Calculated properties

hybrid DFT (HSE06) run on YRhNiB2C (I-4m2), (100) surface, 3.6 Å film (remark: doubtful: it includes the strain energy of another functional's geometry) finished: γ_surf = 2.20 J/m²
DFT (PBEsol) run on ZrNb2Fe9 (R-3m), neutral Fe-on-Nb antisite defect (Fe_Nb), simulation box of 36 atoms finished: avg. 1NN radial relaxation around the defect (+ outward, − inward) = -0.033 angstrom, displacement d_max of the most displaced host atom = 0.095 angstrom
r2SCAN+D4 run on Li2B2S5 (Cmcm), Se substituting for S (Se_S) (site 1 of 3), 1 out of 30 finished: calculated largest Eg near the Fermi energy = 2.771 eV, calculated HOMO-LUMO energy gap ΔEHL = 2.771 eV
r2SCAN+D3(BJ)-ATM run on La2InGe (Amm2), (010) surface, 6.9-Å-thick slab (remark: doubtful: the cell's symmetry or starting geometry may have kept it from a lower structure) finished: work function = 3.25 eV
PET-OMAD-S (machine-learned potential) run on MgHgTe2 (Pmn21) finished: atomic volume = 33.9 Å^3/atom
optB88-vdW run on TaSnS3Se (P3m1), Pb substituting for Sn, 1 in 4 finished: D(E) averaged from about 0.4 eV below to about 0.4 eV above EF = 0.320 states/eV per atom
DFT (PBEsol) run on RbHS (R3m), (11-20) surface, 12.9-Å-thick slab (remark: doubtful: this method may have relaxed the cell to another structure than the given one) finished: ionisation energy = 4.66 eV
DFT (r2SCAN) run on Rh2AgSi (P4/mmm), Ge substituting for Si (Ge_Si), 1 out of 8 finished: lattice parameter a = 2.882 angstrom, lattice parameter c = 6.810 angstrom, average distance from the dopant site to its 8 nearest neighbors = 2.490 angstrom, relative variation of the volume per atom = 0.562 %
DFT (PBEsol) run on Ga4BP5 (R3m), (11-20) surface, 7.4-Å-thick slab finished: calculated Eg^dir = 1.167 eV
r2SCAN+rVV10 run on MnNi3 (P63/mmc) finished: ΔHf = -0.19 eV per atom
hybrid DFT (HSE06) run on CaW2B6 (Immm), neutral B vacancy (V_B) (3-fold site), 27-site supercell, all Δμ = 0 relative to the elemental phases (remark: doubtful: it includes the strain energy of another functional's geometry) finished: defect formation enthalpy ΔHf = 2.89 eV
DFT (r2SCAN) run on ScZrSe3 (P-6c2) finished: calculated band gap = 0.00 eV